DFT results

Compound, Space group, Theory, min. Al–1NN distance [Å], Maximum distance from Al to its first-shell neighbors [Å]
GaAl3As3Sb, "Cm, no. 8", HSE06 hybrid DFT, 2.460, 2.644